First-principles data

compound; space group; system; method; result
InCrS3; -; Cl_S (next to 1 Cr and 2 In) in a sheet, substituted fraction x = 1/12; HSEsol; "theoretical gap between the highest occupied and lowest unoccupied levels 1.442 eV; net spin magnetic moment per cell 13 μ_B; highest spin magnetic moment among all atomic sites 3.628 μ_B"
SnGe5Si2; I-4; -; HSE06; theoretical gap between the highest occupied and lowest unoccupied levels 0.829 eV
Pb3SnSe4; Cmmm; Bi_Pb (site 2 of 2), 8.33% Bi doping; LDA; theoretical gap between the highest occupied and lowest unoccupied levels 0.000 eV
WMo3Se7Te; Pm; neutral Mo vacancy (next to 4 Se and 2 Te), 24-atom cell; PBEsol; theoretical gap between the highest occupied and lowest unoccupied levels 0.000 eV
Cd2Hg4STe5; P3m1; -; TM; theoretical gap between the highest occupied and lowest unoccupied levels 0.000 eV
Ag3CuO2; R-3m; S_O, substituted fraction x = 1/8; PBEsol+D3(BJ); theoretical gap between the highest occupied and lowest unoccupied levels 0.122 eV
GdBiO4; C2/c; Sb_Bi, substituted fraction x = 1/4; HSE06; "theoretical gap between the highest occupied and lowest unoccupied levels 2.566 eV; net spin magnetic moment per cell 28 μ_B; highest spin magnetic moment among all atomic sites 6.943 μ_B"
Ca2BiTaO6; R-3; neutral V_Ca, supercell of 30 atoms; DD-r2SCANH; theoretical gap between the highest occupied and lowest unoccupied levels 2.261 eV